{"compound": "KLiTaNbS6", "space_group": "R3", "method": "DFT (LDA)", "mean electron effective mass [electron masses]": 0.48}
{"compound": "Zn4HfSiO8", "space_group": "I-4", "method": "DFT-PBEsol", "mean electron effective mass [electron masses]": 0.33}
{"compound": "MgZnSSe", "space_group": "P3m1", "method": "DFT (LDA)", "mean electron effective mass [electron masses]": 0.17}
{"compound": "zinc-blende ZnSe", "space_group": "F-43m", "system": "uniaxial ε_[110] = +2.4%, ε_⊥ = 0", "lab value": "unstrained ZnSe (F-43m): electron mass = 0.16 m_e (298 K, density-of-states)", "method": "GLLB-SC", "mean electron effective mass [electron masses]": 0.12}
{"compound": "LuScO3 (lutetium scandate)", "space_group": "P3m1", "method": "DFT (LDA)", "mean electron effective mass [electron masses]": 0.98}
{"compound": "BN", "space_group": "P63/mmc", "method": "GLLB-SC", "mean electron effective mass [electron masses]": 0.72}
{"compound": "Cu2InAlSe4", "space_group": "I-4", "method": "GLLB-SC", "mean electron effective mass [electron masses]": 0.11}
{"compound": "Hf5S3Se7", "space_group": "Cm", "method": "rev-vdW-DF2", "remark": "doubtful", "mean electron effective mass [electron masses]": 0.52}
{"compound": "Sr2HfTiO6", "space_group": "Pmm2", "system": "+1.5% shear, axes [010] and [100]", "method": "DFT-PBEsol", "mean electron effective mass [electron masses]": 1.50}
{"compound": "Be4I5Br3", "space_group": "P1", "system": "-1.5% biaxial strain in (001), no Poisson relaxation", "method": "GLLB-SC", "mean electron effective mass [electron masses]": 0.86}
{"compound": "HfSiC2", "space_group": "P3m1", "system": "-2% uniaxial deformation along [0001]", "method": "DFT-r2SCAN", "mean electron effective mass [electron masses]": 0.32}
{"compound": "InPS2Te2", "space_group": "C2", "system": "-3% biaxial strain in (001), no Poisson relaxation", "method": "r²SCAN+D3(BJ)", "mean electron effective mass [electron masses]": 0.36}